CuFe2Cr3S8 (R-3m) was studied in r2SCAN meta-GGA, where its density equals 3.98 g/cm³, its energy above competing phases equals 77 meV/atom and its cohesive energy equals 4.14 eV/atom.

Within r2SCAN+U, CoGa3O6 (P-1) is found to have a density of 5.73 g/cm³ and an energy above competing phases of 58 meV/atom.

LaB3O6 (C2/c) (spin-unpolarized) was studied in GGA-PBE, where its density equals 4.10 g/cm³ and its cohesive energy equals 6.93 eV/atom. Experiment gives LaB3O6 (C2/c) a density of 4.219 g/cm³ (single crystal, calculated from X-ray cell).

CsClF (I4/mcm) was studied in r2SCAN meta-GGA, where its density equals 3.61 g/cm³, its energy above competing phases equals 81 meV/atom and its cohesive energy equals 2.88 eV/atom.

Al2SnSe4 (Cccm) was studied in r2SCAN+rVV10, where its density equals 4.57 g/cm³, its energy above competing phases equals 27 meV/atom and its cohesive energy equals 3.94 eV/atom.

BeMn4Se5 (I-4) was studied in r2SCAN+rVV10, where its density equals 4.53 g/cm³, its energy above competing phases equals 38 meV/atom and its cohesive energy equals 4.02 eV/atom.

Within r2SCAN+rVV10, Tl2Zn3Se4 (C222) is found to have a density of 6.89 g/cm³, an energy above competing phases of 69 meV/atom and a cohesive energy of 2.91 eV/atom.

Within r2SCAN+rVV10, RhTeCl (P2/m) is found to have a density of 6.23 g/cm³, a cohesive energy of 3.65 eV/atom and a states at Fermi level of 0.515 per eV per atom.